Calculated properties

When MgZnSSe in P3m1 is calculated with GW (G0W0@PBE), the calculated E_g^dir is 3.294 eV.